Crystal	Space group	Case	Method	Remark	Result
orthorhombic MnFeNi$_2$	Cmmm	+1.2% (100) biaxial strain	GGA-PBEsol	-	d$_{max}$ from Mn to its first coordination shell 2.507 Å; strain perpendicular to the (100) plane -0.654 %
monoclinic W$_3$Ge$_2$Si$_4$	Cm	-	PET-OMat-S (machine-learned potential)	-	formation energy -0.2 eV/atom
trigonal RuNb$_4$VN$_6$	P3m1	-	MACE-MPA-0 (machine-learned potential)	without LO-TO splitting	ω$_{max}$(Γ) 487 cm⁻¹
orthorhombic Na$_6$Cl$_5$Br	Cmmm	-1.5% (010) biaxial strain	rev-vdW-DF2	-	atomic volume 23 Å³ per atom